DFT results

With r2SCAN, we obtain for BrCrSe (space group P42/mmc, No. 131) (remark: the magnetic order is undecided) a site magnetic moment (max.) of 2.95 Bohr magnetons, a μ_0M_s of 0.49 T and a ferromagnetic stabilization energy relative to the lowest competing magnetic order of 0.0 meV per magnetic atom.
With r2SCAN+rVV10, we obtain for B2 VRu (space group Pm-3m) a site magnetic moment (max.) of 0.90 Bohr magnetons, a μ_0M_s of 0.34 T, a magnitude of the spin polarisation of the Fermi-level density of states of 69 % and a ferromagnetic stabilization energy relative to the lowest competing magnetic order of 41 meV per magnetic atom.
Calculations on LuTe (space group P-6m2, No. 187) with r2SCAN+rVV10 yield a site magnetic moment (max.) of 0.28 Bohr magnetons, a μ_0M_s of 0.17 T and a magnitude of the spin polarisation of the Fermi-level density of states of 31 %.
Calculations on B2Fe2U (space group I4/mmm, No. 139) with r2SCAN yield a site magnetic moment (max.) of 1.60 Bohr magnetons, a μ_0M_s of 0.29 T, a magnitude of the spin polarisation of the Fermi-level density of states of 18 % and a ferromagnetic stabilization energy relative to the lowest competing magnetic order of 81 meV per magnetic atom.